Computed values

crystal  space group  functional  crystallographic density D_x [g cm⁻³]  formation energy with respect to competing phases [meV per atom]  crystal binding energy relative to isolated atoms [eV atom⁻¹]  D(E_F) [per eV per atom]
orthorhombic TaV3C  Pnma  DFT (r2SCAN)  9.48  37  6.26  0.55